Computed values

We ran r2SCAN meta-GGA on a Ga atom (bonded to 4 O; 3.98 Å from the defect) at an O vacancy (charge +2; the missing O was bonded to 1 In, 1 Ga and 1 Zn; nearest metals In at 2.3 Å, Zn at 2.4 Å, Ga at 2.7 Å, Zn at 2.9 Å and Zn at 3.5 Å) in a-InGaZnO4 at a low density of 4.75 g/cm³ (remark: not checked against measurements; a learned potential made the glass; includes a lasting rearrangement of the glass; without the cell's charged background, about 0.2 eV higher per unit of positive charge; with the core hole its sign may differ) and found that its initial-state Ga 1s core-level binding energy shift relative to the Ga average in the defect-free film is -0.11 eV and its initial-state Ga 1s core-level binding energy shift relative to the same atom in the defect-free structure is 0.10 eV.